We ran HSE06 on orthorhombic GeS (Pnma) and found that its smallest vertical energy difference, up to 5 eV, between the electron band and the next band near the conduction band edge in HSE06 is 0.00 eV, its smallest in-plane principal effective mass of electrons from HSE06 is 0.17 m_0 and its anisotropy factor m*_heavy/m*_light of electrons moving parallel to the layers at the HSE06 level is 2.1.

When MgSb2I2 (R-3m) (carriers: electrons) is calculated with HSE06, the smallest vertical energy difference, up to 5 eV, between the electron band and the next band near the conduction band edge in HSE06 is 0.77 eV.

We ran HSE06 on KYTe2 (R-3m) and found that its smallest vertical energy difference, up to 5 eV, between the electron band and the next band near the conduction band edge in HSE06 is 1.88 eV.

We ran HSE06 on Ca9Zr5Sn4N18 (C2/m) (carriers: electrons) and found that its smallest vertical energy difference, up to 5 eV, between the electron band and the next band near the conduction band edge in HSE06 is 0.04 eV and its limited electron density-of-states effective mass (HSE06) is 0.89 m_0.

We ran HSE06 on ScSbSe2S (I4/m) (carriers: electrons) and found that its smallest vertical energy difference, up to 5 eV, between the electron band and the next band near the conduction band edge in HSE06 is 0.04 eV and its limited electron density-of-states effective mass (HSE06) is 0.92 m_0.

We ran HSE06 on ZrTeSe2 (P2_1/c) and found that its smallest vertical energy difference, up to 5 eV, between the electron band and the next band near the conduction band edge in HSE06 is 0.00 eV, its average effective mass of the heavier carrier (HSE06) is 0.85 m_0 and its electron–hole directional contrast (HSE06) is 53.3.

When rhombohedral silver bismuth diselenide is calculated with HSE06, the smallest vertical energy difference, up to 5 eV, between the electron band and the next band near the conduction band edge in HSE06 is 1.50 eV, the average effective mass of the heavier carrier (HSE06) is 0.26 m_0 and the electron–hole directional contrast (HSE06) is 4.2.

When MgAs2Cl2 (R-3m) is calculated with HSE06, the smallest vertical energy difference, up to 5 eV, between the electron band and the next band near the conduction band edge in HSE06 is 1.44 eV.

When stibnite antimony(III) sulfide (Pnma) (carriers: electrons) is calculated with HSE06, the smallest vertical energy difference, up to 5 eV, between the electron band and the next band near the conduction band edge in HSE06 is 0.00 eV.

We ran HSE06 on monoclinic arsenic(III) selenide (P2_1/c) (carriers: electrons) and found that its smallest vertical energy difference, up to 5 eV, between the electron band and the next band near the conduction band edge in HSE06 is 0.04 eV.

We ran HSE06 on HfSe2S (P21/m) (carriers: electrons) and found that its smallest vertical energy difference, up to 5 eV, between the electron band and the next band near the conduction band edge in HSE06 is 0.14 eV and its limited electron density-of-states effective mass (HSE06) is 0.83 m_0.

We ran HSE06 on SrPdO3 (Pnma) (carriers: electrons) and found that its smallest vertical energy difference, up to 5 eV, between the electron band and the next band near the conduction band edge in HSE06 is 0.00 eV and its limited electron density-of-states effective mass (HSE06) is 2.24 m_0.

When GaSiSe (R-3m) is calculated with HSE06, the smallest vertical energy difference, up to 5 eV, between the electron band and the next band near the conduction band edge in HSE06 is 0.29 eV and the in-plane averaged me* (HSE06) is 0.16 m_0.

When NdZnPO (R-3m) is calculated with HSE06 (remark: without spin-orbit coupling), the smallest vertical energy difference, up to 5 eV, between the electron band and the next band near the conduction band edge in HSE06 is 0.37 eV.

We ran HSE06 on SiTeS (P21/c) and found that its smallest vertical energy difference, up to 5 eV, between the electron band and the next band near the conduction band edge in HSE06 is 0.00 eV and its limited electron density-of-states effective mass (HSE06) is 1.90 m_0.

When LiBeP (P4/nmm) is calculated with HSE06, the smallest vertical energy difference, up to 5 eV, between the electron band and the next band near the conduction band edge in HSE06 is 1.39 eV and the limited electron density-of-states effective mass (HSE06) is 0.42 m_0.